Formula	Space group	Functional	Energy separation between the two highest valence bands [eV]
Lu2O2(O2)	C2/m	DFT-r2SCAN	0.02
PaPdNaTe3	Cmcm	r²SCAN+rVV10	0.07
Bi2PdRuZr2	I-42d	DFT-r2SCAN	0.00
Rb2PtBr4	I4/mmm	r²SCAN+rVV10	0.00